crystal, space group, system, theory, remark, theoretical bandgap energy [eV], measured
Sr3Mg2Ag2Sb4, No. 164, cell parameters taken from Sr3Mg2Ag2As4, BLYP, doubtful: the gap is so narrow that the bands may be crossed or inverted, 0.10, -
CoPtSe4, No. 10, -, HSEsol, -, 0.00, -
Rh5Co7, P3m1, -, HSE, -, 0.00, -
orthorhombic perovskite SZO, No. 62, +1.2% uniaxial deformation along [100], HSE, -, 5.35, -
Hg3Zn5S6Te2, No. 156, -0.5% uniaxial deformation along [0001], revPBE0, -, 1.33, -
cadmium carbonate (CdCO3), No. 167, cell parameters taken from ZnCO3, PBE0@PBE, -, 6.39, -
PbCO3, Pmmn, on the lattice of BaCO3, M08-HX, -, 7.69, unstrained PbCO3 (Pnma): band gap 4.4 eV
CaMgGe, P-62m, +2.4% uniaxial strain along [0001], PBE0, "doubtful: the run may have ended in a false, metastable or unconverged electronic or spin state", 0.51, -
CsKReBr6, No. 216, -, HISS, not the ground state, 3.42, -
K2BaIrO4, No. 119, biaxially strained by +1% in the (001) plane, AK13, -, 1.10, -
Ca2Co2SiN, No. 71, -, MS1, -, 0.00, -
TiRu2Al, No. 123, -, LAK, -, 0.00, -